DFT results

Crystal & Symmetry & Case & Theory & Remark & Result \\
\hline
tetragonal Zn$_{3}$S$_{2}$Se & I-4m2, No. 119 & biaxially strained by -1.5% in the (001) plane & r2SCAN & - & a 3.816 angstrom; unit-cell parameter c 16.72 angstrom; mass density 4.626 g/cm^3; mean NN distance 2.349 angstrom; shortest Zn–neighbor distance in the first coordination shell 2.334 angstrom; distance from Zn to its farthest first-shell neighbor 2.421 angstrom \\
Ti2GeSi3 & C222 & - & PBEsol & doubtful: the average over energy may be far from the value at the Fermi level itself, and can even change the other way & density of states N(E) averaged over approximately E$_{F}$ ± 0.4 eV 0.356 states/eV per atom \\
beta-Ge$_{3}$N$_{4}$ & - & +3% biaxial strain in (0001), no Poisson relaxation & PW91 & - & computed electronic band gap 1.29 eV \\
monoclinic CrWO$_{3}$F$_{2}$ & P2$_{1}$/m, No. 11 & - & PBE+U & - & a 3.787 angstrom; length of lattice vector b 10.04 angstrom; unit-cell parameter c 5.447 angstrom; angle β between the conventional lattice vectors a and c 106.4 degrees \\